Crystal; Symmetry; System; Method; Energy in RPBE above the mixture of its competing phases [meV per atom]
AlGeO(BO3); Pnma; compare: mixture; RPBE against the same mixture; -12
SrPd9As2P3; P6_3/mmc; compare: mixture; RPBE against the same mixture; 23